Calculated properties

When EuGe2-type CaSi2 (P-3m1) is calculated with DFT (LDA), the electronic DOS in a window of about ±0.2 eV centered on the Fermi energy is 0.204 states/eV per atom and the mean magnitude of the group velocity on the Fermi surface is 6.509 10⁵ m/s.
When C16 Zr2Fe(101) (t_film = 4.2 Å) is calculated with DFT-PBEsol, the electronic DOS in a window of about ±0.2 eV centered on the Fermi energy is 1.311 states/eV per atom.
When Pt3In2(0001) (P6_3/mmc) (t_film = 20.6 Å) is calculated with DFT-PBE (remark: doubtful), the electronic DOS in a window of about ±0.2 eV centered on the Fermi energy is 0.320 states/eV per atom.
When the (100) surface of Sc3CoC4 (Immm) (8.5 Å film) is calculated with DFT-PBEsol, the electronic DOS in a window of about ±0.2 eV centered on the Fermi energy is 0.591 states/eV per atom.
We ran DFT (r2SCAN) on MnFePdNi(110) (P4mm) (t_film = 5.7 Å) and found that its electronic DOS in a window of about ±0.2 eV centered on the Fermi energy is 0.578 states/eV per atom, its spin polarisation near the Fermi level is -47.97 % and its maximum local spin moment is 4.176 μ_B.
We ran rev-vdW-DF2 on a sheet of ZrPtSe3Te (Cm) (2 layers) and found that its electronic DOS in a window of about ±0.2 eV centered on the Fermi energy is 0.249 states/eV per atom.
When Ni (Fm-3m) is calculated with DFT-PBEsol, the electronic DOS in a window of about ±0.2 eV centered on the Fermi energy is 1.734 states/eV per atom, the mean magnitude of the group velocity on the Fermi surface is 2.784 10⁵ m/s, the spin polarisation near the Fermi level is -79.53 % and the maximum local spin moment is 0.629 μ_B. When it is measured, the ordered moment is 0.6 μB (fcc, for Ni, 0 K, neutron diffraction).
When CoNiSi4(100) (C2/m) (t_film = 6.2 Å) is calculated with DFT-PBEsol (remark: doubtful), the electronic DOS in a window of about ±0.2 eV centered on the Fermi energy is 0.228 states/eV per atom.